TASK predicts that an O vacancy with added NH near the interface of amorphous HfO2 on amorphous InGa3Zn2O8 (0.2 Å into the amorphous HfO2 from interface 1) (remark: one site in one model; shallow levels aren't counted; the passivant doesn't stay bonded at the defect; includes a wider rearrangement of the stack; a more oxidized form may be more stable) has a most stable defect charge state with the Fermi energy at the amorphous InGa3Zn2O8 valence-band edge of 6 e.

HISS predicts that C on O's site with added H near the interface of amorphous Al2O3 on amorphous InGa3Zn2O8 (1.0 Å into the amorphous InGa3Zn2O8 from interface 1) (remark: one site in one model; shallow levels aren't counted; the passivant doesn't stay bonded at the defect; includes a wider rearrangement of the stack; its depth differs with its charge) has a most stable defect charge state with the Fermi energy at the amorphous InGa3Zn2O8 valence-band edge of 7 e and a thermodynamically stable charge state for E_F at the a-InGa3Zn2O8 CBM of -1 e.